tetragonal Ga2SiTe (space group P-4m2), carriers: electrons
functional: full matrix elements in PBEsol, on HSE06's bands
μe from full e–ph matrix elements: 520 cm² V⁻¹ s⁻¹

tetragonal AgAlTe2 (space group I-42d)
functional: full matrix elements in PBEsol, on HSE06's bands
μe from full e–ph matrix elements: 1300 cm² V⁻¹ s⁻¹
hole mobility calculated with full matrix elements: 180 cm² V⁻¹ s⁻¹